Calculated properties

SrRh2SiAs(100) slab (#107), 8.2 Å film by MS-B86bl → WF 3.8 eV
TiNbFe4(10-10) slab (#164), 12.1 Å film by r2SCAN meta-GGA (remark: doubtful) → WF 4.3 eV